Simulation summary

amorphous In-Ga-Zn oxide (In:Ga:Zn = 2:1:2), 9 non-hydroxyl O atoms (those within 4 Å of the defect) at interstitial H (charge -1; as a hydroxyl; nearest metals Zn at 2.6 Å, In at 2.7 Å, In at 2.7 Å, In at 2.8 Å and Zn at 3.0 Å) by DFT (r2SCAN) (remark: not checked against measurements; a learned potential made the glass; metals trap two of the electrons, and in HSE06 such forms are almost never as stable as charge +1; includes a lasting rearrangement of the glass; without the cell's charged background, about 0.2 eV higher per unit of positive charge) => mean initial-state O 1s binding-energy shift (relative to the same atoms without the defect) -0.10 eV
MgF2(110) facet, reaction Mg* + 2 F* + HCl(g) → Mg vacancy + MgFCl(g) + HF(g) at a top Mg atom (originally bonded to 5 F), simulation cell with a 1.58 nm² cross-section parallel to the surface by HSE06-D3(BJ)//r2SCAN+rVV10 (remark: r2SCAN+rVV10 missed its lab check on which materials etch) => overall reaction energy per atom removed 5.69 eV
SiBrI2 adsorbed on Si/Ti-terminated C54-TiSi2(131) (axes a < b < c) by rev-vdW-DF2 (remark: some starts fell apart, so it may be short-lived) => shortest bond from adsorbate Si to surface Ti 2.54 Å, shortest bond from adsorbate Si to surface Si 2.86 Å, shortest bond from adsorbate I to surface Ti 2.71 Å, Br-Si bond length within the adsorbate 2.27 Å, longest Si-I bond length within the adsorbate 2.90 Å
rutile-type TiO2–ZrO2 superlattice with (100) interfaces, 5/1 cation-layer stacking, stress-free, P2 symmetry, ideal rutile axes by DFT-PBEsol (remark: not checked against measurements; the rutile cell can't hold a distortion that may lower it; functionals disagree on how polar it is; undoped rutile TiO2 comes out much too soft) => mean polar displacement of Ti along a 0.000 Å, mean polar displacement of Ti along b 0.000 Å, mean polar displacement of Ti along c 0.119 Å
SiCl4 adsorbed on chlorinated α-Al2O3(0001), with 5.1 terminal Cl and 5.1 bridging OH per nm², coverage 0.73 per nm², intact by r2SCAN+rVV10 => net Bader charge on the adsorbate 0.00 e, vacuum level shift on adsorption -0.01 eV
gas-phase dissociative electron attachment e⁻ + SnMe2(OH)2 → SnMe2(OH) + OH⁻ by CCSD(T)//ωB97X-D3(BJ) (remark: not checked against measurements) => thermochemical threshold energy at 0 K 2.37 eV
wurtzite GaN in P63mc, Al on Ga's site next to a vacancy of Ga, charge -3, atom: N with 1 Al at 1.79 Å and 2 Ga at 1.85 Å, 1.8 Å from the defect by HSE06 ΔSCF on r2SCAN geometries (remark: such values missed their lab check) => core-level N 1s binding-energy shift (relative to the perfect crystal) -2.81 eV
reaction Cu(cod)* + O* → Cu(cyclo[CH2CH2CHCHCH2CHCHCH])* + OH* on Cu(111), cod: 1,5-cyclooctadiene by harmonic transition-state theory on RPBE//rev-vdW-DF2 => log10 of the backward rate constant in s⁻¹ (300 °C, per site at unit coverages) 9.5
gas-phase negative ion formation via e⁻ + AsOF3 → AsOF2⁻ + F by PBE0-D3(BJ)//ωB97X-D3(BJ) (remark: not checked against measurements) => thermochemical threshold energy at 0 K 0.22 eV
pristine W(110), reaction PhSH → SPh* + H* (by S-H scission; PhSH = benzenethiol), cell footprint 1.13 nm² by RPBE//r2SCAN+rVV10 (remark: not checked against measurements) => reaction energy (from the separated reactants to the adsorbed products) -3.17 eV
TiCl4 on the fully Si–H terminated 4H-SiC(0001) surface, undissociated, 1.02 molecules/nm² by r2SCAN+rVV10 => deformation energy of the surface 0.00 eV, deformation energy of the adsorbate 0.00 eV, interaction energy of the deformed adsorbate and surface -0.30 eV, nonlocal dispersion term of the adsorption energy -0.25 eV, zero-point energy change on adsorption 0.01 eV, highest harmonic wavenumber of the adsorbate 507 cm-1
the gas-phase dissociative electron attachment e⁻ + Hf(vinyl)Cl3 → Hf(vinyl)Cl2⁻ + Cl by PBE0-D3(BJ)//ωB97X-D3(BJ) (remark: not checked against measurements) => thermochemical threshold energy at 0 K 3.92 eV